M'-LuTaO4 [P2/c]
functional: r²SCANh
ΔHf: -3.55 eV/atom

Tl₃Cu₂Br₆ [No. 139]
functional: r2SCAN
ΔHf: -0.71 eV/atom

Ru₅Rh₄ [No. 139]
functional: PBEsol
ΔHf: 0.03 eV/atom

Ca₃PbSe₄ [No. 47]
functional: r²SCAN+rVV10
ΔHf: -1.90 eV/atom

Ba₂Pd₃ [No. 64]
functional: r2SCAN
ΔHf: -0.63 eV/atom

Sr₇Al₁₂ReO₂₄Se₂ [No. 8]
functional: r2SCAN
ΔHf: -3.04 eV/atom

Cu₂GaTe₃ [No. 44]
functional: r2SCAN
ΔHf: -0.26 eV/atom

Mg2Co3Si [R-3m]
functional: r2SCAN
ΔHf: -0.20 eV/atom

PbGa₂I₆ [No. 146]
functional: r²SCAN+rVV10
ΔHf: -0.60 eV/atom

D019 WIr₃ [No. 194]
functional: r2SCAN
ΔHf: -0.37 eV/atom

MnFe₂Ge₃ [No. 65]
functional: r2SCAN
ΔHf: -0.04 eV/atom

TaSi₂ [No. 139]
functional: r2SCAN
ΔHf: -0.38 eV/atom
expt.: TaSi2 (P6222): formation enthalpy -27.9 kcal/mol (298 K)

Zr₃Ga₃Al [No. 63]
functional: r2SCAN
ΔHf: -0.61 eV/atom

Sc₄N₂S₃ [No. 12]
functional: r2SCAN
ΔHf: -2.15 eV/atom

BaPbOTe [Pnma]
functional: r²SCAN+rVV10
ΔHf: -1.77 eV/atom

KAgZrS₃ [No. 11]
functional: r2SCAN
ΔHf: -1.38 eV/atom

CaTa3NbO11 [P6322]
functional: r2SCAN
ΔHf: -3.17 eV/atom

pyrite-type RuSe₂
functional: r2SCAN
ΔHf: -0.52 eV/atom
expt.: formation enthalpy -38.6 kcal/mol (298 K)

La₂AlGe₂ [No. 15]
functional: r2SCAN
ΔHf: -0.80 eV/atom

Ac₄GeTe₃ [No. 65]
functional: PBEsol
ΔHf: -1.39 eV/atom

Ca₂AgGe₂ [No. 12]
functional: r2SCAN
ΔHf: -0.61 eV/atom

La₃₁Ti [No. 221], NM calculation
functional: r2SCAN
ΔHf: 0.04 eV/atom

Nd₄Mg₇Ge₆ [No. 12]
functional: r2SCAN
ΔHf: -0.65 eV/atom

Li₆Ba₂Mg [No. 12]
functional: r²SCAN+rVV10
ΔHf: 0.01 eV/atom